DFT results

Q: What does LDA give for tetragonal ordered Cd0.25Zn0.75O (P-4m2)?
A: The mean atomic volume is 12.3 Å³ per atom.

Task: estimate the PET-OMAD-S (machine-learned potential) result for cubic PbCa3F8 (Pm-3m) (-0.8% biaxial strain parallel to (001)).
Answer: strain energy Es 0.907 meV/atom and mean in-plane normal stress in the tension-positive convention -1.284 GPa

Q: What does WC give for orthorhombic Rh2Mo (Cmcm)?
A: The density of states N(E) averaged over approximately EF ± 0.2 eV is 0.884 states/eV per atom.

Task: estimate the PET-OMat-S (machine-learned potential) result for tetragonal GaNi6Hf (P4/mmm) (remark: without LO-TO splitting).
Answer: ω_max(Γ) 262 cm⁻¹

Q: What does PBEsol give for NbGa (Cmcm)?
A: The density of states N(E) averaged over approximately EF ± 0.2 eV is 0.269 states/eV per atom, the mean Fermi speed is 4.299 10⁵ m/s, the G_Hill is 81.15 GPa, the Young's modulus (Voigt–Reuss–Hill average) is 210.2 GPa, the Drude plasma energy ħω_p averaged over directions is 3.176 eV and the product of resistivity and electron mean free path, averaged over directions is 25.90 10⁻¹⁶ Ω m².

Q: What does HSE06 give for trigonal TiVSi2C4 (P3m1)?
A: The lowest zone-center optical phonon frequency (negative if imaginary) is 105.1 cm⁻¹.

Q: What does AK13 give for BeCd2Hg2Se5 (I-4m2)?
A: The hole effective mass (harmonic mean over directions) is 0.351 mₑ.

Q: What does WC give for tetragonal LiY2Mg (P4mm)?
A: The theoretical bandgap energy is 0.00 eV.